First-principles data

Compound & Case & Theory & Remark & Result \\
\hline
gallium incorporated at one Si lattice site 4.5 Å beneath the CoSi$_{2}$(111) surface (Si-terminated) & - & rev-vdW-DF2 & this method missed its lab check on pure metals; the thin clean slab is slightly more stable with its upper planes slid & substitution energy (Ga taken from gaseous GaH3 minus 3/2 H2, Si returned to solid Si) -0.86 eV; segregation energy (from the like site 6.1 Å deep, negative if this site is favored) 0.00 eV \\
Ti_Ir in the outermost atomic layer of Ir(100) & - & BEEF-vdW on rescaled rev-vdW-DF2 geometries & the same calculation in rev-vdW-DF2 missed its lab check on pure metals; the real surface reconstructs, unlike this one & substitution energy (Ti taken from solid Ti, Ir returned to solid Ir) -2.14 eV; segregation energy (from the like site 3.8 Å deep, negative if this site is favored) 0.18 eV \\
Sn in place of one Mo atom 2.5 Å below the Mo(111) surface & - & RPBE on rescaled rev-vdW-DF2 geometries & the same calculation in rev-vdW-DF2 missed its lab check on pure metals & substitution energy (Sn taken from solid α-Sn, Mo returned to solid Mo) 1.37 eV; segregation energy (from the like site 5.2 Å deep, negative if this site is favored) 0.18 eV \\
Al-terminated Al$_{3}$Ta(110) with one Ta atom replaced by Al at a depth of 4.0 Å & - & r2SCAN+rVV10 on rescaled rev-vdW-DF2 geometries & the same calculation in rev-vdW-DF2 missed its lab check on pure metals & substitution energy (Al taken from solid Al, Ta returned to solid Ta) 2.29 eV \\
bromine incorporated at one Al lattice site 4.0 Å beneath the Al$_{3}$Ti(110) surface (Al-terminated) & - & BEEF-vdW on rescaled rev-vdW-DF2 geometries & the same calculation in rev-vdW-DF2 missed its lab check on pure metals & substitution energy (Br taken from gaseous HBr minus ½ H2, Al returned to solid Al) 2.14 eV \\
bromine incorporated at one Si lattice site 4.1 Å beneath the NbSi$_{2}$(10-12) surface (Si-terminated) & - & BEEF-vdW on rescaled rev-vdW-DF2 geometries & the same calculation in rev-vdW-DF2 missed its lab check on pure metals & substitution energy (Br taken from gaseous HBr minus ½ H2, Si returned to solid Si) 3.18 eV \\
IrSi(011) slab with one As atom substituted at the Ir site 3.5 Å below its Si-terminated surface & axes b < a < c & r2SCAN+rVV10 on rescaled rev-vdW-DF2 geometries & the same calculation in rev-vdW-DF2 missed its lab check on pure metals; a whole plane shifted sideways, so it may depend on the slab's size & substitution energy (As taken from gaseous AsH3 minus 3/2 H2, Ir returned to solid Ir) 1.86 eV \\
Al/Co-terminated CoAl(110) with one Al atom 2.1 Å below the surface replaced by In & - & rev-vdW-DF2 & this method missed its lab check on pure metals; run without spin, though it may be magnetic & substitution energy (In taken from gaseous InH3 minus 3/2 H2, Al returned to solid Al) 0.02 eV; segregation energy (from the like site 4.1 Å deep, negative if this site is favored) -0.05 eV \\
boron incorporated at one Sc lattice site 2.6 Å beneath the ScSi(010) surface (Sc-terminated) & axes c < a < b, B relaxes off the site & BEEF-vdW on rescaled rev-vdW-DF2 geometries & the same calculation in rev-vdW-DF2 missed its lab check on pure metals; metastable, as a structure with a displaced host atom lies over 1 eV lower & substitution energy (B taken from gaseous BH3 minus 3/2 H2, Sc returned to solid Sc) 3.33 eV \\
γ-TiAl(110) slab with one Br-for-Al substitution 2.7 Å from its Al-terminated surface & indices of the four-atom cell & RPBE on rescaled rev-vdW-DF2 geometries & the same calculation in rev-vdW-DF2 missed its lab check on pure metals & substitution energy (Br taken from gaseous HBr minus ½ H2, Al returned to solid Al) 3.05 eV; segregation energy (from the like site 5.5 Å deep, negative if this site is favored) -0.06 eV \\
Co/Si-terminated CoSi(100) with one Co atom 0.1 Å below the surface replaced by Pt & - & rev-vdW-DF2 & this method missed its lab check on pure metals; the clean slab may be magnetic & substitution energy (Pt taken from solid Pt, Co returned to ferromagnetic solid Co) -0.67 eV \\
Si-substituted Al$_{3}$Sc(111) (one Al replaced in the terminating Al/Sc plane) & - & rev-vdW-DF2 & this method missed its lab check on pure metals & substitution energy (Si taken from solid Si, Al returned to solid Al) -0.17 eV; segregation energy (from the like site 4.9 Å deep, negative if this site is favored) -0.27 eV \\
C_Ta in the outermost atomic layer of Ta(110) & C relaxes off the site & r2SCAN+rVV10 on rescaled rev-vdW-DF2 geometries & the same calculation in rev-vdW-DF2 missed its lab check on pure metals & substitution energy (C taken from gaseous CH4 minus 2 H2, Ta returned to solid Ta) 1.44 eV; segregation energy (from the like site 4.6 Å deep, negative if this site is favored) -1.68 eV \\
Al/Ni-terminated NiAl(110) with one Al atom 2.1 Å below the surface replaced by F & F relaxes off the site & BEEF-vdW on rescaled rev-vdW-DF2 geometries & the same calculation in rev-vdW-DF2 missed its lab check on pure metals; metastable, as a structure with a displaced host atom lies over 1 eV lower & substitution energy (F taken from gaseous HF minus ½ H2, Al returned to solid Al) 3.66 eV; segregation energy (from the like site 4.2 Å deep, negative if this site is favored) 0.16 eV \\
one Nb atom replacing one Si atom 4.4 Å under the Si-terminated (112) face of MoSi$_{2}$ in its tetragonal form & - & BEEF-vdW on rescaled rev-vdW-DF2 geometries & the same calculation in rev-vdW-DF2 missed its lab check on pure metals & substitution energy (Nb taken from solid Nb, Si returned to solid Si) 1.59 eV \\
B in place of one Si atom 5.0 Å below the Si/Ti-terminated TiSi(210) surface & axes b < c < a & rev-vdW-DF2 & this method missed its lab check on pure metals & substitution energy (B taken from gaseous BH3 minus 3/2 H2, Si returned to solid Si) -0.58 eV \\
TaSi$_{2}$(10-12) slab with one B atom substituted at the Ta site 4.2 Å below its Si-terminated surface & B relaxes off the site & r2SCAN+rVV10 on rescaled rev-vdW-DF2 geometries & the same calculation in rev-vdW-DF2 missed its lab check on pure metals; metastable, as the impurity lies lower away from the site & substitution energy (B taken from gaseous BH3 minus 3/2 H2, Ta returned to solid Ta) 4.08 eV \\
substitutional N on the Ti site 4.5 Å below the Si-terminated C49-TiSi$_{2}$(021) surface & axes a < c < b, N relaxes off the site & r2SCAN+rVV10 on rescaled rev-vdW-DF2 geometries & the same calculation in rev-vdW-DF2 missed its lab check on pure metals; the real surface would probably be partly covered by its own adatoms & substitution energy (N taken from gaseous NH3 minus 3/2 H2, Ti returned to solid Ti) 4.00 eV \\
N_W in the outermost atomic layer of W(100) & N relaxes off the site & rev-vdW-DF2 & this method missed its lab check on pure metals; metastable, as the impurity lies over 1 eV lower away from the site & substitution energy (N taken from gaseous NH3 minus 3/2 H2, W returned to solid W) -0.39 eV; segregation energy (from the like site 4.6 Å deep, negative if this site is favored) -3.16 eV \\
Ni/Si-terminated NiSi(010) with one Ni atom 5.0 Å below the surface replaced by Cl & axes b < a < c & r2SCAN+rVV10 on rescaled rev-vdW-DF2 geometries & the same calculation in rev-vdW-DF2 missed its lab check on pure metals & substitution energy (Cl taken from gaseous HCl minus ½ H2, Ni returned to ferromagnetic solid Ni) 5.60 eV \\
Mg substituting for one Cu atom at a depth of 5.4 Å in Cu(100) & - & BEEF-vdW on rescaled rev-vdW-DF2 geometries & the same calculation in rev-vdW-DF2 missed its lab check on pure metals & substitution energy (Mg taken from solid Mg, Cu returned to solid Cu) -0.17 eV \\
I substituting for one Pt atom at a depth of 2.3 Å in Pt(111) & - & r2SCAN+rVV10 on rescaled rev-vdW-DF2 geometries & the same calculation in rev-vdW-DF2 missed its lab check on pure metals & substitution energy (I taken from gaseous HI minus ½ H2, Pt returned to solid Pt) 1.77 eV; segregation energy (from the like site 4.6 Å deep, negative if this site is favored) -0.61 eV \\
O in place of one Rh atom 4.3 Å below the Rh(111) surface & O relaxes off the site & r2SCAN+rVV10 on rescaled rev-vdW-DF2 geometries & the same calculation in rev-vdW-DF2 missed its lab check on pure metals; the slab may have a lower magnetic state & substitution energy (O taken from gaseous H2O minus H2, Rh returned to solid Rh) 3.73 eV \\
Mo substituting for one Ru atom at a depth of 4.4 Å in Ru(10-11) & - & RPBE on rescaled rev-vdW-DF2 geometries & the same calculation in rev-vdW-DF2 missed its lab check on pure metals & substitution energy (Mo taken from solid Mo, Ru returned to solid Ru) -0.26 eV \\
F substituting for one Ti atom at a depth of 1.1 Å in Si/Ti-terminated Ti$_{5}$Si$_{3}$(0001) & F relaxes off the site & RPBE on rescaled rev-vdW-DF2 geometries & the same calculation in rev-vdW-DF2 missed its lab check on pure metals; a whole plane shifted sideways, so it may depend on the slab's size; metastable, as the impurity lies over 1 eV lower away from the site & substitution energy (F taken from gaseous HF minus ½ H2, Ti returned to solid Ti) 1.70 eV; segregation energy (from the like site 3.8 Å deep, negative if this site is favored) -2.12 eV \\
Al on Ta's site in amorphous Ta39Al14N47 & mean over sites & PBEsol on r2SCAN geometries & not checked against measurements; a learned potential made the glass & substitution energy (against bulk Al and bulk Ta) 0.95 eV \\
As substituting for one Nb atom at a depth of 4.6 Å in Nb(110) & - & BEEF-vdW on rescaled rev-vdW-DF2 geometries & the same calculation in rev-vdW-DF2 missed its lab check on pure metals & substitution energy (As taken from gaseous AsH3 minus 3/2 H2, Nb returned to solid Nb) -1.68 eV \\
one Cu atom replacing one Si atom 0.5 Å under the Si-terminated (112) face of WSi$_{2}$ in its tetragonal form & - & rev-vdW-DF2 & this method missed its lab check on pure metals & substitution energy (Cu taken from solid Cu, Si returned to solid Si) 0.27 eV; segregation energy (from the like site 4.4 Å deep, negative if this site is favored) -1.26 eV \\
W substituting for one Ir atom at a depth of 2.3 Å in Al/Ir-terminated IrAl(110) & - & BEEF-vdW on rescaled rev-vdW-DF2 geometries & the same calculation in rev-vdW-DF2 missed its lab check on pure metals & substitution energy (W taken from solid W, Ir returned to solid Ir) 2.95 eV; segregation energy (from the like site 4.4 Å deep, negative if this site is favored) -0.01 eV \\
Ru_Ta substitutional defect in amorphous Ta$_{39}$Al$_{14}$N$_{47}$ & mean over sites & DFT (r2SCAN) & not checked against measurements; a learned potential made the glass & substitution energy (against bulk Ru and bulk Ta) 1.87 eV \\
Na on Cu's site in amorphous Cu50Ta50 & mean over sites & RPBE on r2SCAN geometries & not checked against measurements; a learned potential made the glass; only 2 sites gave a value & substitution energy (against bulk Na and bulk Cu) 2.58 eV \\
one O atom filling a single Cu vacancy 1.0 Å beneath the Al-terminated (001) facet of CuAl$_{2}$ (θ) & O relaxes off the site & RPBE on rescaled rev-vdW-DF2 geometries & the same calculation in rev-vdW-DF2 missed its lab check on pure metals & substitution energy (O taken from gaseous H2O minus H2, Cu returned to solid Cu) -0.65 eV \\